First-principles data

We ran RPBE//rev-vdW-DF2 on SiH2I2* → SiHI2* + H* on the Si-terminated NbSi2(10-12) surface with 7.8 CH3O/nm² preadsorbed (slab area 1.53 × 10⁻¹⁴ cm² per cell) (remark: the barrier may be too high, as the path starts above the reactants' lowest state; the surface itself rearranges; the layer rearranges into a higher form than its reference, and a lower one may exist; the barrier may be too low, as DFT didn't follow the whole path) and found that its transition-state energy referenced to the vapor-phase reactant is 2.33 eV.
We ran RPBE//rev-vdW-DF2 on the reaction H2O* → OH* + H* on Ru(0001) precovered with 1.3 COD per nm² (1.59 nm² cell, cod: 1,5-cyclooctadiene) (remark: any barrier to entering the layer is left out) and found that its transition-state energy referenced to the vapor-phase reactant is 0.66 eV.
When MoOF4* → MoOF3* + F* on Mo(110) precovered with 10.7 F/nm² (slab area 1.12 × 10⁻¹⁴ cm² per cell) is calculated with optB88-vdW//rev-vdW-DF2 (remark: the same calculation in rev-vdW-DF2 missed its lab check on clean surfaces' barriers; the layer has a lower arrangement that the search missed; the layer rearranges into a higher form than its reference, and a lower one may exist), the transition-state energy referenced to the vapor-phase reactant is -2.24 eV and the change in transition-state energy from the clean surface, with both energies relative to the gas is 1.30 eV.
When the reaction SiH3CH3* → SiH2CH3* + H* on Si-terminated NiSi2(111) precovered with 5.2 CH2CHCH2 per nm² (1.15 nm² cell) is calculated with rev-vdW-DF2 (remark: this method missed its lab check on clean surfaces' barriers; the layer has a lower arrangement that the search missed; the surface itself rearranges; the search may have missed a lower arrangement of the layer), the transition-state energy referenced to the vapor-phase reactant is 1.09 eV and the change in transition-state energy from the clean surface, with both energies relative to the gas is 0.63 eV.
When the reaction Ir(CH2CHCH2)(CO)3* → Ir(CH2CHCH)(CO)3* + H* on Ir(111) precovered with 5.6 CO per nm² (1.61 nm² cell) is calculated with optB88-vdW//rev-vdW-DF2 (remark: the same calculation in rev-vdW-DF2 missed its lab check on clean surfaces' barriers; the barrier may be far too high, as the path may not begin at the reactant's lowest pose), the transition-state energy referenced to the vapor-phase reactant is -2.19 eV and the change in transition-state energy from the clean surface, with both energies relative to the gas is 0.83 eV.
We ran r2SCAN+rVV10//rev-vdW-DF2 on the reaction SiH3Cl* → SiH3* + Cl* on Ru/Si-terminated CsCl-type RuSi(110) precovered with 16.5 Ru per nm² (0.97 nm² cell) (remark: the same calculation in rev-vdW-DF2 missed its lab check on clean surfaces' barriers; the surface itself rearranges; may include the slab's own magnetism; the program warned about an electronic state; only an estimate, as no saddle converged; a reactant or product has no intact minimum) and found that its transition-state energy referenced to the vapor-phase reactant is -0.27 eV.
We ran RPBE//rev-vdW-DF2 on the elementary step SiH3N(CH3)2* → SiH2N(CH3)2* + H* on the Cl-precovered (7.6 per nm²) Si-terminated RhSi(011) surface of MnP type, axes b < a < c (slab area 1.58 × 10⁻¹⁴ cm² per cell) (remark: the layer rearranges into a higher form than its reference, and a lower one may exist) and found that its transition-state energy referenced to the vapor-phase reactant is 1.34 eV and its change in transition-state energy from the clean surface, with both energies relative to the gas is 1.89 eV.
We ran optB88-vdW//rev-vdW-DF2 on TaBr5* → TaBr4* + Br* on the Si-terminated TaSi2(10-12) surface with 3.9 N(CH3)2/nm² preadsorbed (slab area 1.53 × 10⁻¹⁴ cm² per cell) (remark: the same calculation in rev-vdW-DF2 missed its lab check on clean surfaces' barriers; the surface itself rearranges) and found that its transition-state energy referenced to the vapor-phase reactant is -0.28 eV.
We ran optB88-vdW//rev-vdW-DF2 on the reaction CH3CH2OH* → CH2CH2OH* + H* on Rh(111) precovered with 9.9 F per nm² (1.01 nm² cell) (remark: the same calculation in rev-vdW-DF2 missed its lab check on clean surfaces' barriers; any barrier to entering the layer is left out) and found that its transition-state energy referenced to the vapor-phase reactant is -0.81 eV.
When CoH(PF3)4* dissociation to Co(PF3)4* and H* on the Co/Si-terminated CoSi(100) surface at a preadsorbed CH3 coverage of 5.1 nm⁻² (slab area 1.56 × 10⁻¹⁴ cm² per cell) is calculated with rev-vdW-DF2 (remark: this method missed its lab check on clean surfaces' barriers; the barrier may be too high, as the path starts above the reactants' lowest state), the transition-state energy referenced to the vapor-phase reactant is 0.22 eV.
We ran optB88-vdW//rev-vdW-DF2 on O loss from MoO2Br2* to give MoOBr2* and O* on the Si-terminated (110) facet of Mo3Si already carrying 17.7 Mo adatoms per nm² (slab area 1.35 × 10⁻¹⁴ cm² per cell) (remark: the same calculation in rev-vdW-DF2 missed its lab check on clean surfaces' barriers; the barrier may be too high, as the path starts above the reactants' lowest state) and found that its transition-state energy referenced to the vapor-phase reactant is -7.02 eV.
When SiCl4* dissociation to SiCl3* + Cl* over Si-precovered, Si-terminated tetragonal WSi2(112) (14.5 adatoms/nm²) (slab area 1.24 × 10⁻¹⁴ cm² per cell) is calculated with RPBE//rev-vdW-DF2 (remark: the search may have missed a lower arrangement of the layer; the saddle is mainly another motion than the bond's breaking), the transition-state energy referenced to the vapor-phase reactant is 0.90 eV.
When Al(CH3)2Cl* → Al(CH3)Cl* + CH3* on the (110) face of CoAl, Al/Co-terminated, with 3.3 PF3 nm⁻² preadsorbed (slab area 0.91 × 10⁻¹⁴ cm² per cell) is calculated with r2SCAN+rVV10//rev-vdW-DF2 (remark: the same calculation in rev-vdW-DF2 missed its lab check on clean surfaces' barriers; the slab's lower magnetic state isn't used), the transition-state energy referenced to the vapor-phase reactant is -1.45 eV and the change in transition-state energy from the clean surface, with both energies relative to the gas is 0.18 eV.
When TiBr4* → TiBr3* + Br* on Al-terminated Al3Ti(110) with 17.1 Al/nm² preadsorbed (slab area 1.4 × 10⁻¹⁴ cm² per cell) is calculated with RPBE//rev-vdW-DF2 (remark: DFT didn't follow the whole path), the transition-state energy referenced to the vapor-phase reactant is 0.30 eV.
When the reaction AlH3(N(CH3)3)* → AlH2(N(CH3)3)* + H* on Al-terminated θ-CuAl2(001) precovered with 21.9 Cu per nm² (slab area 1.46 × 10⁻¹⁴ cm² per cell) is calculated with rev-vdW-DF2 (remark: this method missed its lab check on clean surfaces' barriers; the layer has a lower arrangement that the search missed; the surface itself rearranges; counts from the reactant's rearranged layer; the layer is metastable), the transition-state energy referenced to the vapor-phase reactant is -2.48 eV and the change in transition-state energy from the clean surface, with both energies relative to the gas is -1.38 eV.
When the reaction CoCl2* → CoCl* + Cl* on Si-terminated CoSi2(111) precovered with 5.4 CH3 per nm² (1.12 nm² cell) is calculated with RPBE//rev-vdW-DF2 (remark: the saddle has no imaginary mode on a rigid slab; the surface itself rearranges), the transition-state energy referenced to the vapor-phase reactant is -1.91 eV and the change in transition-state energy from the clean surface, with both energies relative to the gas is 0.15 eV.